Calculated properties

We ran r2SCAN meta-GGA on a (0001) film of Cu3Sn (t ≈ 8 Å, outermost Sn atoms replaced with In) and found that its vacuum work function is 4.60 eV.

When the Ti4Co(100) surface (#87) (14.0 Å thick) is calculated with r2SCAN meta-GGA, the vacuum work function is 3.67 eV.

When the CeCoGe3(100) surface (#107) (6.4 Å thick) is calculated with DFT (PBEsol), the vacuum work function is 4.06 eV.

When the Cu2NiAsS4(100) surface (#121) (5.2 Å thick) is calculated with r2SCAN meta-GGA, the vacuum work function is 5.26 eV.

When the Ca2Mg5Y(100) surface (#139) (5.3 Å thick) is calculated with DFT (PBEsol), the vacuum work function is 3.30 eV.

When the IrNi5(10-10) surface (#189) (11.3 Å thick) is calculated with HSE06 hybrid DFT (remark: doubtful), the vacuum work function is 3.97 eV.

When the Ta2Nb2CrN5(110) surface (#107) (4.3 Å thick) is calculated with r2SCAN meta-GGA (remark: not the ground state), the vacuum work function is 3.01 eV.

When the Ba2Pt6GaAs(11-20) surface (#166) (6.7 Å thick) is calculated with BEEF-vdW, the vacuum work function is 4.51 eV.

We ran optB88-vdW on the VFe4Pt5(110) surface (#123) (7.6 Å thick) (remark: doubtful) and found that its vacuum work function is 4.74 eV.

We ran DFT-LDA on the Pt2CuAl(100) surface (#139) (6.0 Å thick) and found that its vacuum work function is 5.28 eV.

When the (001) surface of W4Mo4Cr (Fmmm) (13.2 Å film) is calculated with r2SCAN meta-GGA, the vacuum work function is 4.67 eV.

We ran DFT (PBEsol) on a (010) film of La3Au2As4 (roughly 8 angstroms thick, using the ordered phase's crystallographic axes) and found that its vacuum work function is 3.95 eV.

We ran r2SCAN+rVV10 on the ScNbSi(100) surface (#129) (7.7 Å thick) and found that its vacuum work function is 3.79 eV.

When the SrAu4CuGa2(10-10) surface (#166) (6.3 Å thick) is calculated with HSE06 hybrid DFT, the vacuum work function is 3.89 eV.

We ran AM05 on a (110) film of Co2Pt (about 7 Å thick ({100} on the underlying cubic axes), with Ni for the outermost Co) and found that its vacuum work function is 4.76 eV.

We ran r2SCAN meta-GGA on the (101) surface of FeCo3Ga2 (P4/mmm) (8.1 Å film) and found that its vacuum work function is 4.21 eV.

When a (110) film of PdSn (t ≈ 10 Å, outermost Sn atoms replaced with Pb) is calculated with r2SCAN meta-GGA, the vacuum work function is 4.18 eV.

When the (010) surface of Zr4BTe4 (C2/m) (5.6 Å film) is calculated with HSEsol, the vacuum work function is 4.11 eV.

When the (010) surface of Pt3S4Te2 (C2/m) (11.3 Å film) is calculated with DFT (PBEsol), the vacuum work function is 5.49 eV.

When a (11-20) film of TaNi2P2 (about 15 Å thick (on the ordered crystal's own axes), with Co for the outermost Ni) is calculated with HSE06 hybrid DFT (remark: doubtful), the vacuum work function is 4.54 eV.

We ran r2SCAN+SOC on the (0001) surface of VIr3 (P63/mmc) (6.5 Å film) and found that its vacuum work function is 5.41 eV.

We ran DFT (PBEsol) on the CaPd2Sn(10-10) surface (#194) (3.9 Å thick) and found that its vacuum work function is 3.42 eV.

We ran HSEsol on the Y3Se2(10-11) surface (#167) (14.2 Å thick) and found that its vacuum work function is 3.09 eV.

When the HfTa3C2As2(11-20) surface (#156) (8.3 Å thick) is calculated with rev-vdW-DF2, the vacuum work function is 4.39 eV.

When a (001) film of Ir2Ni (~12 Å thick ({110} of the parent cubic lattice), outermost Ir replaced by Cu) is calculated with rev-vdW-DF2, the vacuum work function is 4.58 eV.

We ran r2SCAN meta-GGA on the Zr2AuAg(100) surface (#139) (8.5 Å thick) and found that its vacuum work function is 3.66 eV.

When the TiV2Mo(110) surface (#216) (6.5 Å thick) is calculated with DFT-LDA, the vacuum work function is 5.01 eV.

We ran DFT (PBEsol) on the Ti2RhSi2(100) surface (#12) (8.6 Å thick) and found that its vacuum work function is 4.18 eV.

When the TiRu3Al2(010) surface (#65) (19.0 Å thick) is calculated with r2SCAN meta-GGA, the vacuum work function is 4.72 eV.

When the AuCu(110) surface (#221) (4.3 Å thick) is calculated with r2SCAN meta-GGA, the vacuum work function is 4.97 eV.

We ran DFT (PBEsol) on the CoAg3Cu2(100) surface (#12) (16.4 Å thick) and found that its vacuum work function is 4.50 eV.

When the NiAu2Zn(110) surface (#99) (4.0 Å thick) is calculated with SG4, the vacuum work function is 4.81 eV.